Simulation summary

| crystal | symmetry | system | functional | remark | result |
|---|---|---|---|---|---|
| beta-silicon nitride | - | B atom occupying a Si lattice site complexed with a missing N atom, charge 0, on the N site with 3 Si at 1.73 Å, atom: N with 1 B at 1.47 Å and 2 Si at 1.76 Å, 1.5 Å from the defect | DFT-r2SCAN | the vacancy's electrons may be shared out unevenly | Bader charge of N (ground state) -2.28 e; change in the Bader charge of N (from the perfect crystal) 0.03 e |
| (101) surface of α-cristobalite SiO2 with a single-silanol density of 4.9 nm⁻² | - | N atom (in C5H15N2Si; bonded to 2 C and Si) of the adsorbed product of the step O-H* + SiMe2(NMe2)2 → O-SiMe(NMe2)2* + CH4, surface coverage 0.61 nm⁻² | r2SCAN on r2SCAN+rVV10 geometries | the product may have lower forms | Bader charge of N (ground state) -1.56 e; Bader charge of N (with the core hole, counting its charge) -1.33 e; adsorbate's gain of Bader electrons with the core hole (which overstates the charge transfer) 0.08 |
| MgO | Fm-3m | N on O's site next to a vacancy of O, charge +1, atom: N with 6 Mg at 2.03 to 2.14 Å, part of the defect | DFT-r2SCAN | - | Bader charge of N (ground state) -2.28 e |
| GaN(10-10) surface with every topmost Ga capped by one NH2 and every topmost N by one H | - | surface N atom (bonded to H and Ga, and to Hf of the adsorbate; accepting an H bond from N, donating an H bond to N; level with the adsorbate-free surface's top heavy atom) beside the adsorbed product of the step N-H* + HfCl4 → N-HfCl3* + HCl, surface coverage 1.01 nm⁻² | r2SCAN on r2SCAN+rVV10 geometries | the product may have lower forms | Bader charge of N (ground state) -1.53 e; Bader charge of N (with the core hole, counting its charge) -1.32 e |
| TiN(111), with a full layer of O in the places of the next N, and H on one O in three | - | N atom (in C6H19N2Si, which has no bond to the surface; bonded to H, 2 C and Si; donating an H bond to O) of reacted SiMe2(NMe2)2 (turned into C6H19N2Si (with H from the slab, with no bond to the surface)), coverage 1.08 per nm² | r2SCAN on r2SCAN+rVV10 geometries | an idealized termination; other products may be lower | Bader charge of N (ground state) -1.45 e |
| amorphous Si2N2O with 1.7 NH2, 3.4 OH and 3.4 NH per nm² | - | surface N atom (bonded to 2 H and 2 Si; donating an H bond to Cl, donating an H bond to N; 2.1 Å below the adsorbate-free surface's top heavy atom) beside reacted HCl (split into Cl (with no bond to the surface) and H (on N)), surface coverage 0.85 nm⁻² | r2SCAN on r2SCAN+rVV10 geometries | one small patch, and a learned potential made the glass; the surface is metastable, as it has a lower form; other products may be lower | Bader charge of N (ground state) -1.86 e; Bader charge of N (with the core hole, counting its charge) -1.59 e |
| Ir(111)-(2×2) with 0.25 ML of O in fcc sites | - | N atom (bonded to 2 N, and to Ir of the surface) of intact adsorbed benzotriazole, surface coverage 0.98 nm⁻² | r2SCAN on r2SCAN+rVV10 geometries | - | Bader charge of N (ground state) -0.17 e; Bader charge of N (with the core hole, counting its charge) -0.49 e; adsorbate's gain of Bader electrons with the core hole (which overstates the charge transfer) 0.83 |
| bare AlN(10-10) | - | surface N atom (bonded to 3 Al, and to Si of the adsorbate; 0.1 Å above the adsorbate-free surface's top heavy atom) beside reacted SiH(NMe2)3 (split into C4H13N2Si (on Al and N) and C2H6N (on Al)), coverage 1.08 per nm² | r2SCAN on r2SCAN+rVV10 geometries | other products may be lower | Bader charge of N (ground state) -2.38 e; Bader charge of N (with the core hole, counting its charge) -1.77 e |
| TaN(001)/amorphous Al2O3/TaN(001) with an excess of 4.8 O atoms nm⁻² | - | N atom (bonded to 5 Ta at 2.07 to 2.34 Å; 2.3 Å from the defect's centre; 4.0 Å into the electrode from the electrode's outer plane) at interstitial O (3.3 Å into the electrode from the electrode's outer plane) in a stack | DFT-r2SCAN | one small model of the interface; the stack has a lower, rebuilt form; includes a wider rearrangement of the stack | Bader charge of N (ground state) -1.72 e |
| bare (101) surface of anatase TiO2 | - | N atom (in C6H18HfN3; bonded to 2 C and Hf) of the adsorbed product of the step Hf(NMe2)4 → Hf(NMe2)3* + NMe2*, surface coverage 0.86 nm⁻² | r2SCAN on r2SCAN+rVV10 geometries | the product may have lower forms | Bader charge of N (ground state) -1.31 e; Bader charge of N (with the core hole, counting its charge) -1.21 e; adsorbate's gain of Bader electrons with the core hole (which overstates the charge transfer) 0.30 |
| uncovered (111) face of aluminum | - | N atom (bonded to 2 C and Hf, and to Al of the surface; one of 2 alike) of intact adsorbed Hf(NMe2)4, surface coverage 0.91 nm⁻² | r2SCAN on r2SCAN+rVV10 geometries | - | Bader charge of N (ground state) -1.47 e; Bader charge of N (with the core hole, counting its charge) -1.31 e; adsorbate's gain of Bader electrons with the core hole (which overstates the charge transfer) 0.51 |
| uncovered (0001) face of ruthenium | - | N atom (in C6H18N3Ti; bonded to 2 C and Ti) of the adsorbed product of the step Ti(NMe2)4 → Ti(NMe2)3* + NMe2*, surface coverage 0.99 nm⁻² | r2SCAN on r2SCAN+rVV10 geometries | the product may have lower forms | Bader charge of N (ground state) -1.26 e |
| clean monoclinic ZrO2(-111) surface | - | N atom (in C6H18HfN3; bonded to 2 C and Hf, and to Zr of the surface; one of 2 alike) of the adsorbed product of the step Hf(NMe2)4 → Hf(NMe2)3* + NMe2*, surface coverage 0.75 nm⁻² | r2SCAN on r2SCAN+rVV10 geometries | the product may have lower forms | Bader charge of N (ground state) -1.34 e; Bader charge of N (with the core hole, counting its charge) -1.23 e; adsorbate's gain of Bader electrons with the core hole (which overstates the charge transfer) 0.23; range of the initial-state N 1s shifts over the like atoms (highest less lowest) 0.34 eV |
| amorphous InGaZnO4 with a surface OH density of 6.9 nm⁻² | - | N atom (bonded to 2 C and Ta, and to Ga of the surface) of intact adsorbed Ta(NMe2)5, surface coverage 0.86 nm⁻² | r2SCAN on r2SCAN+rVV10 geometries | one small patch, and a learned potential made the glass; the surface is metastable, as it has a lower form; at best metastable, as a reacted form is lower | Bader charge of N (ground state) -1.25 e; Bader charge of N (with the core hole, counting its charge) -1.18 e; adsorbate's gain of Bader electrons with the core hole (which overstates the charge transfer) 0.23 |
| argutite (germanium dioxide) | - | N atom occupying an O lattice site complexed with a missing O atom, charge +1, atom: N with 3 Ge at 1.79 to 1.93 Å, part of the defect | DFT-r2SCAN | - | Bader charge of N (ground state) -1.55 e |
| clean Si-Co-Si trilayer-terminated CoSi2(111) | - | N atom (bonded to N, and to Si and Co of the surface) of intact adsorbed N2O, surface coverage 0.91 nm⁻² | r2SCAN on r2SCAN+rVV10 geometries | at best metastable, as a reacted form is lower | Bader charge of N (ground state) -0.86 e; Bader charge of N (with the core hole, counting its charge) -1.00 e; adsorbate's gain of Bader electrons with the core hole (which overstates the charge transfer) 0.79 |
| bare TiSi2 (001) substrate (C54 phase) | - | N atom (bonded to 2 C and Si, and to Ti of the surface) of intact adsorbed SiMe2(NMe2)2, surface coverage 0.64 nm⁻² | r2SCAN on r2SCAN+rVV10 geometries | the thin slab distorts; the surface is metastable, as it has a lower form | Bader charge of N (ground state) -1.47 e |
| TiN(001)/amorphous HfO2/TiN(001) with an excess of 5.2 O atoms nm⁻² | - | N atom (bonded to 5 Ti at 2.06 to 2.13 Å; 2.2 Å into the electrode from the electrode's outer plane) in a stack | DFT-r2SCAN | one small model of the interface; the stack has a lower, rebuilt form | Bader charge of N (ground state) -1.74 e |
| clean (010) face of orthorhombic NiSi (Pnma, shortest axis b) | - | N atom (in C3H10AlN; bonded to 3 C and Al) of reacted AlH3(NMe3) (split into C3H11AlN (on Ni and Si) and H (on Si)), surface coverage 0.89 nm⁻² | r2SCAN on r2SCAN+rVV10 geometries | the thin slab distorts; the surface is metastable, as it has a lower form; other products may be lower; the hole is probably overscreened in this small cell | Bader charge of N (with the core hole, counting its charge) -1.21 e; adsorbate's gain of Bader electrons with the core hole (which overstates the charge transfer) 0.50 |
| clean NiAl(110) | - | N atom (bonded to O, and to 2 Ni and Al of the surface) of intact adsorbed NO, surface coverage 1.08 nm⁻² | r2SCAN on r2SCAN+rVV10 geometries | - | Bader charge of N (ground state) -1.01 e; Bader charge of N (with the core hole, counting its charge) -0.95 e; adsorbate's gain of Bader electrons with the core hole (which overstates the charge transfer) 0.78 |